Calculated properties

Within r2SCAN, LiNi3Cu3Sn (space group Amm2, orthorhombic) (-1.6% biaxial strain in the (100) plane) is found to have an atomic volume of 12.0 Å³ per atom. Bi2O2Se (space group I4/mmm, tetragonal) (at 3 GPa) was studied in MACE-MPA-0 (machine-learned potential), where its wavenumber of the lowest-lying optical phonon at the Brillouin zone centre (negative if imaginary) equals 55.15 cm-1. ordered Hf0.5Zr0.5O2 (space group R-3m, rhombohedral) was studied in WC, where its calculated min. direct gap equals 3.555 eV. CrTi2HfN4 (space group Pmmm, orthorhombic) (+2% biaxial strain in the (001) plane, other dimensions held) was studied in MACE-MPA-0 (machine-learned potential), where its ΔE vs. the undeformed cell equals 10.99 meV/atom and its direction-averaged in-plane stress σ_ip (positive for tension) equals 8.471 GPa. InAlGa2Sb4 (space group Cm, monoclinic) was studied in PBE, where its formation energy per atom equals -0.13 eV/atom. Within PBE, RbOH (space group P21/m) (+0.8% biaxial strain in the (001) plane) is found to have an atomic volume of 18.5 Å³ per atom. Ca3ZrTi2O9 (space group P4/mmm, tetragonal) was studied in PBEsol, where its wavenumber of the lowest-lying optical phonon at the Brillouin zone centre (negative if imaginary) equals -258.4 cm-1. A sheet of InS (-0.5% biaxial strain in its plane) was studied in rSCAN, where its average electron effective mass equals 0.38 m_e. Within r2SCAN, rock-salt HfC (space group Fm-3m) is found to have an electronic DOS in a window of about ±0.2 eV centered on the Fermi energy of 0.118 states/eV per atom. In3GaAlSb5 (space group Cm, monoclinic) (+1.5% uniaxial strain along [100]) was studied in PBE, where its unit-cell parameter a equals 15.40 Å, its b equals 4.563 Å, its c equals 11.22 Å, its crystal density equals 5.111 g/cm³, its average distance from each atom to its closest neighbor equals 2.758 Å and its minimum first-shell distance around Ga equals 2.717 Å. ZnTe (space group P63mc, hexagonal) was studied in rev-vdW-DF2, where its calculated min. direct gap equals 1.264 eV. When ZnTe (sphalerite, F-43m) is measured, the band gap is 2.2 eV. Within PBE, Dy9Cr4B (space group P63/mmc, hexagonal) is found to have an atomic volume of 23.4 Å³ per atom. Within r2SCAN, HfAgGa2 (space group P4/mmm) (-1.5% biaxial strain in the (001) plane) (remark: doubtful) is found to have a ΔE vs. the undeformed cell of 5.499 meV/atom. Within LDA, Zn2Ge3Cu3O8 (space group P4mm) (remark: doubtful: it relaxed to a cell whose proportions differ from the given one's by over 8%) is found to have a formation energy per atom of -1.02 eV/atom. Within PBE, Sc5In2N7 (space group R-3m, rhombohedral) is found to have a formation energy per atom of -1.27 eV/atom. Within PBE, HfTi2MoN4 (space group P3m1, trigonal) (at 6 GPa) is found to have a unit-cell parameter a of 2.952 Å, a c of 10.66 Å, a crystal density of 8.793 g/cm³, an average distance from each atom to its closest neighbor of 2.137 Å, a minimum first-shell distance around N of 2.101 Å and a longest N bond length in the first coordination shell of 2.279 Å.